Calculations on a zinc dopant on an indium site in InAlP2 (P-4m2) with r²SCAN yield an unpaired-spin count for q = 0 of 1, an unpaired-spin count for q = -1 of 0.0 and an on-site magnetic moment of Zn in the 0 charge state, integrated over the PAW sphere of 0.03 μB.
Calculations on the dissociative step Si2H6* → 2 SiH3* on the Si-terminated TaSi2(10-12) slab precovered to 6.5 I nm⁻² (1.53 nm² cell) with harmonic transition-state theory on optB88-vdW//rev-vdW-DF2 (remark: the same calculation in rev-vdW-DF2 missed its lab check on clean surfaces' barriers; the surface itself rearranges; an adsorbed state may be short-lived; the layer rearranges into a higher form than its reference, and a lower one may exist; the search may have missed a lower arrangement of the layer; no saddle, and the path may rise further) yield a log10 of the forward rate coefficient in s⁻¹ at 200 °C of -10.4, a log10 of the forward rate coefficient in s⁻¹ at 300 °C of -7.0 and a log10 of the forward rate coefficient in s⁻¹ at 400 °C of -4.6.
Calculations on the etch step (*O)2SiF2 + HF(g) + NH3(g) → (*O)SiF3 + *OH + NH3(g) (HF breaking the Si-O back bond, with NH3 as the proton's relay) on F-terminated α-quartz SiO2(0001) (9.7 F/nm²) (1.44 nm² cell) with r²SCAN+rVV10 (remark: this method missed its lab check on barriers; a barrierless path may exist; a better way to the gas may need less; a higher saddle may lie on the way; the saddle covers only a later part of the step) yield an overall activation barrier including desorption (largest uphill energy difference from any state to a later one) of 0.93 eV.
Calculations on an O atom (bonded to 4 Zn; 3.72 Å from the defect) at an O vacancy (charge +2; the missing O was bonded to 2 Ga and 1 Zn; nearest metals Zn at 2.6 Å, Ga at 2.9 Å, Ga at 3.0 Å, Zn at 3.1 Å and Zn at 3.2 Å) in amorphous In-Ga-Zn-O (In:Ga:Zn = 1:1:2) with LAK on r²SCAN geometries (remark: such values missed their lab check; a learned potential made the glass; includes a lasting rearrangement of the glass) yield a ¹⁷O QCC (C_Q) of -2.54 MHz.
Calculations on a chromium dopant on a rhodium site in rhodium silicide (Pnma) (rich limits set by the pure elements or spontaneous vacancies, ignoring other compounds) with RPBE on r²SCAN geometries (remark: not checked against measurements) yield a defect formation energy of dissolved Cr, Rh-rich chemical potentials, bulk Cr reference of 1.52 eV and a defect formation energy of dissolved Cr, Si-rich chemical potentials, bulk Cr reference of -0.06 eV.
Calculations on H_i defect in amorphous In-Sn oxide, cation ratio In:Sn = 5:1 with HSE06 (relaxed in HSE06) (remark: a learned potential made the glass; not checked against measurements; the RPA puts such levels lower in energy) yield a standard deviation across samples of the (+1/-1) charge transition level, using the most stable site for each charge state (hydride only for charge -1) of 0.12 eV.
Calculations on the aqueous cleavage of the Si-Si bond of Si(SiH3)3-SiH3 (a cluster model of silicon) by water (helped by H3PO4) (3 further explicit waters, etchant at 1 mol/L, associative path) with r²SCAN-D4/SMD//B3LYP-D4 (remark: this method missed its lab check; in ωB97M-V/SMD it lies below a neighboring minimum, so is no barrier from that side) yield a G_rel of the 1st TS (Si–O formation with 2-fold H transfer, 25 °C, separated reactants as reference) of 140.5 kJ mol⁻¹ and a ΔG‡ of TS3 (step with 2 H transfers) with respect to the separated reactants at 25 °C of 146.6 kJ mol⁻¹.
Calculations on the etch step *Ti + *OH + HF(g) → *Ti-F + H2O(g) (HF turning OH into H2O; once the site has reacted with 1 HF) on clean rutile TiO2(110) surface (1.15 nm² cell) with rev-vdW-DF2//r²SCAN+rVV10 (remark: not checked against measurements; sensitive to the slab's thickness) yield a ΔE_rxn (separated reactants → separated products) of 0.42 eV, a ΔE (separated reactants → separated products, best site) of -0.32 eV and an energy change from the separated reactants to the products as adsorbed, desorption not included of -1.07 eV.
With r²SCAN, we obtain for an In atom (bonded to 6 O; 3.66 Å from the defect) at an O vacancy (charge +2; the missing O was bonded to 1 In, 2 Ga and 1 Zn; nearest metals In at 2.4 Å, Ga at 2.5 Å, Zn at 2.7 Å, Ga at 2.8 Å and Zn at 3.2 Å) in amorphous In-Ga-Zn-O (In:Ga:Zn = 1:4:1) (remark: not checked against measurements; a learned potential made the glass; includes a lasting rearrangement of the glass; without the cell's charged background, about 0.2 eV higher per unit of positive charge; with the core hole its sign may differ) an initial-state In 1s core-level binding energy shift relative to the In average in the defect-free film of -0.40 eV and an initial-state indium 1s core-electron binding energy minus that of the same atom without the defect of 0.08 eV.
With RPBE//rev-vdW-DF2, we obtain for the step CH3CH2OH* → CH2CH2OH* + H* on DMBD-precovered Ru(0001) (1.3 DMBD/nm²) (1.59 nm² cell, dmbd: 2,3-dimethylbutadiene) (remark: the reactant is unbound in this method, so this means little) an E_a from the adsorbed reactant of 0.96 eV.
With r²SCAN, we obtain for Cr_{i} migration in trimolybdenum silicide (Pm-3n) a QTAIM charge of Cr in the ground-state configuration of 0.05 e, a m_Cr, lowest-energy state of 0 μB, a relaxation volume Ω_rel of the lowest-energy state of 18.4 Å³, a shortest Cr–Mo interatomic distance in the most stable configuration of 2.20 angstrom and a shortest Cr–Si interatomic distance in the most stable configuration of 2.31 angstrom.
With HSE06 at r²SCAN's lattice, we obtain for a defect pair of a boron dopant on a magnesium site and an oxygen vacancy in magnesium oxide (Fm-3m) (charge +2, Cs symmetry) an average distance between the defect B atom and 3 neighboring O atoms of 1.401 angstrom.
With r²SCAN (VASP), we obtain for C on Sb's site at the intrinsic stacking fault on (111) in AlSb (F-43m) (charge -1, relative to its site in the bulk on the polar fault's lower-energy side) (remark: not checked against measurements; uncertain by about 0.005 eV from the potential step across the fault) a segregation energy E_seg (negative if favourable) in locally hexagonal stacking, 0.5 Å from the fault centre on the anion-face side of 0.057 eV, an E_seg (hexagonal stacking, 3.1 Å from the fault midplane toward the cation face) of 0.048 eV, a site energy at 4.0 Å from the fault center toward the anion face (cubic stacking) of 0.020 eV and a site energy at 11.2 Å from the fault center toward the anion face (cubic stacking) of 0.001 eV.
With r²SCAN, we obtain for a defect pair of a fluorine dopant on a nitrogen site and a gallium vacancy in wurtzite gallium nitride (P63mc) (in its lowest form at each charge) (remark: not checked against measurements) a relaxation volume at charge -1, Fermi level at the top of the valence band of 4.1 Å³, a relaxation volume for q = -1, E_F at the CBM of -1.7 Å³, a strain derivative of the defect formation energy, dE_f/dε, for biaxial tension in the (001) plane, q = -1, E_F at the VBM of -60 meV/%, a strain derivative of the defect formation energy for uniaxial stress along [100] (tensile strain positive), charge state -1, E_F at the VBM, minimum over defect orientations of -21 meV/% and a max ∂E_form/∂ε for [100] uniaxial stress, tension positive, maximum taken over orientations, charge state q = -1, ε_F = VBM of -20 meV/%.
With r²SCAN, we obtain for a nitrogen dopant on a sulfur site in 2H-tungsten disulfide (P63/mmc) (2H polytype, at the measured lattice, charge 0, C3v symmetry, local vibrational mode: the 2nd highest of 3, 2-fold degenerate) a harmonic ¹⁴N → ¹⁵N isotope shift for the defect N atom of -19.3 cm^-1.
Calculations on an isolated slab with 6 metal-atom layers built from bulk P42/nmc Hf0.5Zr0.5O2 in the (101) orientation (indexed on a 3.6 × 3.6 × 5.2 Å cell, Hf and Zr in alternate planes, bare, doped with 1 Ba for Hf and 1 O vacancy per 45 Å² cell, dopants in the outermost cation layer) with one-shot HSE06 on r²SCAN+rVV10 orbitals and geometries (remark: the same calculation in r2SCAN+rVV10 missed its lab check; the doped film is only metastable; includes the doped film's leaving its phase with the dopants in the middle) yield a ΔE(Ba, middle → segregated site), negative if favorable of -1.825 eV per Ba.